Computed values

formula; space group; functional; net moment [μB/atom]
orthorhombic AlGe₅; Imm2, No. 44; r2SCAN meta-GGA; 0.00